Computed values

bare TiN(100), surface Ti atom (bonded to 5 N, and to O of the adsorbate; 0.1 Å below the adsorbate-free surface's top heavy atom) beside intact adsorbed H2O, coverage 0.86 per nm² by RPBE ΔSCF on r2SCAN+rVV10 geometries (remark: its lab check passed, but had no case like this; its calibration, in a metal, may not carry over) → Ti 2p3/2 binding energy (referenced to the Fermi level, calibrated to one measured line) 454.86 eV
gaseous HfHCl⁻, anion of: chlorohydridohafnium by ωB97M-V//ωB97X-D3(BJ) → spin multiplicity of the lowest electronic state 2
the gas-phase dissociative ionization e⁻ + BFBr2 → BBr2⁺ + F + 2 e⁻ by r2SCAN-D4//ωB97X-D3(BJ) (remark: not checked against measurements) → thermodynamic threshold energy at 0 K 14.09 eV
a-InGaZnO4 at a low density of 5.53 g/cm³, H atom (of a hydroxyl; nearest O at 0.974 and 2.00 Å; its O has Zn at 1.96 Å (which has 5 O), Zn at 2.11 Å (5 O), In at 2.26 Å (5 O)) at interstitial H (charge +1; as a hydroxyl; nearest metals Zn at 2.3 Å, Zn at 2.4 Å, In at 2.5 Å, Ga at 2.7 Å and Ga at 3.4 Å) by HSE06 on r2SCAN geometries (remark: such values missed their lab check, which had only other elements; a learned potential made the glass) → ²H quadrupole coupling constant C_Q 0.274 MHz, electric-field-gradient (EFG) asymmetry η 0.03